{"formula": "InAlPAs", "sg": "#160", "case": "substitutional Si impurity at the P site (Si_P) (next to 1 Al and 3 In), 1 out of 8", "xc": "LDA", "remark": "doubtful", "net μ_spin per cell [μB]": 0.385, "maximum site-projected spin moment [μB]": 0.094}